First-principles data

- Cs3InV2O8(01-11) surface [P-3m1, trigonal]: r2SCAN surface formation energy 0.39 J m⁻²
- La3Ti4Si2N11(100) surface [P4bm, tetragonal]: r2SCAN surface formation energy 1.93 J m⁻²
- LaHfTaO6 [Pna2_1, orthorhombic]: HSE06 calculated minimum direct band gap 5.73 eV
- Y2O3 [R-3c, rhombohedral], temperature: 300: r2SCAN r2SCAN BTE lattice thermal conductivity along c at 300 K 12.60 W/(m K); vs expt.: Y2O3 (bixbyite, Ia-3): thermal conductivity = 13 W/(m K) (300 K)
- K2Ba2TeO6 [C2/c, monoclinic]: r2SCAN0 (remark: without LO-TO splitting) ω_max(Γ) 670 1/cm
- Cs2CdGeSe4 [C2/c, monoclinic], temperature: 300: r2SCAN+rVV10 r2SCAN BTE lattice thermal conductivity along c at 300 K 0.26 W/(m K)
- La4Al3O10 [I4/mmm, tetragonal]: r2SCAN atomic volume 11.6 Å³/atom
- ZnTiMoO6 [R3, rhombohedral], gap: own, wavelength: 532, thickness: 500: r2SCAN calculated optical absorption edge minus bandgap 0.04 eV, calculated EP at the smallest direct gap 0.15 eV, n(532 nm) 2.39, birefringence at 532 nm 0.324
- LiTi3N4 [C2/m, monoclinic]: r2SCAN enthalpy of formation -1.74 eV/atom
- Ga5AsN6 [Cmc2_1, orthorhombic], carriers: electrons: HSE06 with spin-orbit coupling where it matters, over all directions CBM effective mass 0.65 m_0
- AlSnPO6 [P312]: HSEsol calculated minimum direct band gap 4.71 eV, D_calc 5.61 g/cm3, E_compound − E_competing phases 160 meV per atom
- Y4Sb3Te3 [P4mm]: r2SCAN+rVV10 atomic volume 29.5 Å³/atom
- TiTaVO6 [P4_2nm, tetragonal], temperature: 300: Boltzmann equation in r2SCAN+U (remark: without scattering by spins) average κ_lat (r2SCAN+U, 300 K) 4.96 W/(m K), lattice thermal conductivity along the least conductive direction at 300 K (BTE, r2SCAN+U) 4.78 W/(m K), κL,max/κL,min at 300 K from the r²SCAN+U phonon BTE 1.12
- Zr2CN [Fd-3m, cubic], wavelength: 633, thickness: 10: PBEsol yellowness (b*) -16, chroma √(a*² + b*²) 19, flat-surface solar absorptance 43 %, daylight transmittance at a film thickness of 10 nm 67 %, width of the spectral range with hyperbolic behavior 0.00 eV, polarization contrast in reflectance at 633 nm 0 points
- TlIn3Te3 [Pnnm, orthorhombic]: r2SCAN+rVV10 shear modulus 17 GPa, Young's modulus (Y) 44 GPa
- Nb3Be2Si2 [Immm, orthorhombic]: r2SCAN bulk modulus K 190 GPa
- Ta3C2 [P3m1, trigonal]: a learned potential, on a structure that the potential relaxed and DFT didn't volume after relaxation with a machine-learning interatomic potential instead of DFT 12.82 Å³/atom, energy of formation ΔEf from a machine-learned interatomic potential at the geometry optimized with that potential rather than DFT -0.525 eV/atom, ML-potential decomposition energy (negative if stable, structure relaxed by the potential and not by DFT) 214 meV per atom
- Ag2BeSiSe4 [Pmn21]: r2SCAN net magnetic moment μ 0.00 μB/atom
- Li2CaB3 [Cmcm, orthorhombic]: rev-vdW-DF2 enthalpy of formation -0.15 eV/atom
- Ti4ON4 [I4/m, tetragonal], wavelength: 555, thickness: 200: PBEsol minimum principal-axis plasma energy ħω_p,min 3.46 eV, principal plasma energy ratio ħω_p,mid/ħω_p,max 0.55, reflectance at 555 nm 24 %, plasmonic quality factor −ε1/ε2 at 555 nm 0.00, lightness index L* 57, red–green coordinate a* 2
- Pd2Cu11Zn7(501) surface [Pmmm, orthorhombic]: r2SCAN workfunction 4.78 eV
- MgZn3Te4 [I-42m]: strained cells' levels (r2SCAN, without spin-orbit coupling) electron deformation potential 5.6 eV
- Y5ZnSe4 [I4/m], (110) surface: r2SCAN surface formation energy 0.77 J m⁻²
- spinel MgRh2O4(331) surface: r2SCAN surface formation energy 2.05 J m⁻²
- TmHO [P-43m, cubic]: r2SCAN r2SCAN-BTE phonon thermal conductivity at 300 K, maximised over all directions 13.50 W/(m K)
- SiTe2 [I-42d, tetragonal]: a fit to the RPA's screening (on r2SCAN's bands) screening parameter 1.13 Å⁻¹
- SrGa4ThN6 [Cm, monoclinic]: PBEsol low-frequency dielectric constant 17.0
- Ti2ReSi [Ama2]: PBEsol D_calc 9.04 g/cm3, E_compound − E_competing phases 107 meV per atom, D(EF) 1.12 per eV per atom
- In5GaPb4 [P4/m], (102) surface: r2SCAN (remark: perhaps lowered by a distortion) surface formation energy 0.35 J m⁻²
- TlCd4O4 [I4/m]: PBEsol enthalpy of formation -0.82 eV/atom
- NaAgGa2Te4 [I-42m]: HSE06 calculated band gap Eg 0.95 eV
- Ta3Nb2C4N [C2/m, monoclinic]: r2SCAN bulk modulus K 322 GPa